{"compound": "monoclinic HfO₂", "system": "O vacancy (V_O), O site in a shell of 4 Hf, mean radius 2.20 Å, charge states +1 and 0 with net moments of 1 μB and 0 μB respectively, the +1 state being metastable", "method": "DFT-HSE06", "remark": "the host also self-traps holes; such values missed their lab check", "emission bandwidth at 0 K for hole capture by a center of charge 0 [eV]": 0.49}